First-principles data

We ran r²SCAN+rVV10 on L12-ordered PdFe3 (remark: doubtful: it includes the strain energy of another functional's geometry) and found that its formation enthalpy is 0.0 eV/atom.